Calculated properties

Ba7SrPb4Ti4O24 in R-3m by HSE06 hybrid DFT => computed electronic band gap Eg with SOC included 2.42 eV